Calculated properties

amorphous indium-zinc oxide (1:3 In:Zn), O atom (bonded to 1 In and 3 Zn; to 1 In and 4 Zn without the defect; 3.83 Å from the defect) at interstitial H (charge -1; as H on metal; nearest metals In at 2.0 Å, In at 2.1 Å, Zn at 2.4 Å, Zn at 2.6 Å and Zn at 2.7 Å)
functional: LAK on r²SCAN geometries
remark: such values missed their lab check; a learned potential made the glass; usually not the lowest form at this charge
C_Q(¹⁷O): 1.96 MHz

(110) generalized stacking fault at u = 0.5b (b = 1/2[1-11]) in a bcc W0.75Re0.25 random solid solution, local composition same as the bulk alloy (unsegregated)
functional: PBEsol on r²SCAN geometries
remark: not checked against measurements
E_GSF: 1384 mJ/m²

adlayer of Cp on N-terminated ε-TaN(10-11), cell cross-section 1.96 nm^2
functional: RPBE//rev-vdW-DF2
remark: not checked against measurements
average formation energy per adsorbate at a coverage of 0.5 nm⁻², relative to gas-phase CH4 and H2: 5.65 eV
average formation energy per adsorbate at a coverage of 1.0 nm⁻², relative to gas-phase CH4 and H2: 5.58 eV
average formation energy per adsorbate at a coverage of 1.5 nm⁻², relative to gas-phase CH4 and H2: 5.67 eV
average formation energy per adsorbate at a coverage of 2.0 nm⁻², relative to gas-phase CH4 and H2: 5.70 eV
average formation energy per adsorbate at a coverage of 2.6 nm⁻², relative to gas-phase CH4 and H2: 5.82 eV
average formation energy per adsorbate at a coverage of 3.1 nm⁻², relative to gas-phase CH4 and H2: 5.92 eV

clean (110) facet of Mo, inhibitor layer of methanesulfonic acid (bound by MeSO3H → CH3SO3* + ½ H2), simulation cell cross-section 1.54 nm²
functional: optB88-vdW//r²SCAN+rVV10
remark: r2SCAN+rVV10 missed its lab check on layers' densities and losses
reaction energy per newly adsorbed molecule as the surface density rises from 3.9 to 4.6 molecules/nm²: -2.40 eV
reaction energy per newly adsorbed molecule as the surface density rises from 4.6 to 5.2 molecules/nm²: -2.00 eV
reaction energy per newly adsorbed molecule as the surface density rises from 5.2 to 5.9 molecules/nm²: -1.50 eV
reaction energy per newly adsorbed molecule as the surface density rises from 5.9 to 6.5 molecules/nm²: 1.15 eV